| Crystal | Space group | Functional | Calculated direct band gap [eV] |
|---|---|---|---|
| orthorhombic Hg<sub>2</sub>BOF<sub>3</sub> | #62 | HSE06 | 3.25 |